Computed values

With HSE06 on r2SCAN geometries, we obtain for a Ga atom (neighbours O at 1.81, 1.86, 1.87 and 1.89 Å; nearest metal Zn at 2.94 Å; 4.55 Å from the defect) at an O vacancy holding one H (charge 0; as H on metal; the missing O was bonded to 2 In and 1 Zn; nearest metals In at 2.1 Å, Zn at 2.5 Å, In at 2.5 Å, Zn at 2.6 Å and Zn at 3.7 Å) in low-density a-InGaZnO₄ (ρ = 4.75 g/cm³) (remark: a learned potential made the glass; this form is never the stable one in HSE06) a net s spin on the atom (in its PAW sphere) of 0.004 electrons, a net p spin on the atom (in its PAW sphere) of 0.006 electrons and a net d spin on the atom (in its PAW sphere) of 0.001 electrons.
Calculations on an H atom (neighbours Ga at 1.60 Å (which has 3 O); nearest O at 2.69 and 2.76 Å) at an O vacancy holding one H (charge 0; as H on metal; the missing O was bonded to 2 Ga and 1 Zn; nearest metals Ga at 1.8 Å, Ga at 2.0 Å, Zn at 2.4 Å, Ga at 3.6 Å and Ga at 3.6 Å) in Ga-Zn-O in the amorphous phase (Ga:Zn at. ratio 2:1) with r2SCAN (remark: a learned potential made the glass; it may ionize in a larger cell; this form is never the stable one in HSE06) yield a net s spin on the atom (in its PAW sphere) of 0.005 electrons.